Simulation summary

Calculations on Nb5Ga (P2/m) (-1.5% uniaxial strain along [100]) with PBEsol (remark: doubtful: it relaxed to a cell whose proportions differ from the given one's by over 8%) yield an average DOS within approximately ±0.2 eV of the Fermi level of 0.866 states/eV per atom, an energy relative to the unstrained structure of 1.756 meV atom⁻¹ and a uniaxial normal stress (compression negative) of -1.933 GPa.